trigonal AlBN2 in P3m1 was studied in LDA (remark: doubtful: it includes the strain energy of another functional's geometry), where its formation enthalpy equals -0.95 eV/atom.
orthorhombic CdCaH2F2 in Cmmm was studied in PBE+D3(BJ), where its formation enthalpy equals -1.61 eV/atom.
NaLiLa2Ti4O12 in P1 was studied in PBEsol, where its formation enthalpy equals -3.17 eV/atom.
Within r2SCAN, orthorhombic Sr2OBr2 in Cmmm is found to have a formation enthalpy of -2.58 eV/atom.
Within SevenNet-0 (machine-learned potential), KAlHf2O6 in P4/mmm is found to have a formation enthalpy of -2.50 eV/atom.
Within SevenNet-0 (machine-learned potential), Na2PNO6 in Pm is found to have a formation enthalpy of -1.49 eV/atom.
Within MACE-MPA-0+D3(BJ) (machine-learned potential), triclinic NaBH8O7 in P-1 is found to have a formation enthalpy of -1.43 eV/atom. Measurements on NaBH8O7 (P-1) find a formation enthalpy of -2112 kJ/mol, or -1.288 eV/atom (triclinic, single crystal).
Within PBEsol, trigonal Bi6TeSe5 in P3m1 (remark: doubtful: it includes the strain energy of another functional's geometry) is found to have a formation enthalpy of -0.29 eV/atom.
PbSn4S5 in I4/mmm was studied in PET-OMAD-S (machine-learned potential), where its formation enthalpy equals -0.48 eV/atom.
Within PBE, monoclinic LaYTa2O8 in P2 (remark: doubtful: it includes the strain energy of another functional's geometry) is found to have a formation enthalpy of -3.40 eV/atom.
Within PBE+D3(BJ), Mo2Se3Te in P-6m2 (P3m1 order with 15% unlike pairs) is found to have a formation enthalpy of -0.57 eV/atom.
Ti2PtZn in P4mm was studied in PBE, where its formation enthalpy equals -0.54 eV/atom.
Within PBE, orthorhombic HfO2 in Pca21 (remark: doubtful: it includes the strain energy of another functional's geometry) is found to have a formation enthalpy of -3.59 eV/atom. Experimentally, HfO2 (monoclinic, P21/c) has a formation enthalpy of -1144.7 kJ/mol (298 K).
trigonal SnPBr in P3m1 was studied in rVV10, where its formation enthalpy equals -0.29 eV/atom.
Zn3TlPAs2 in P-6m2 was studied in r2SCAN, where its formation enthalpy equals -0.09 eV/atom.
Within MACE-MPA-0 (machine-learned potential), orthorhombic CuBiNb2O6 in Pmm2 is found to have a formation enthalpy of -1.83 eV/atom.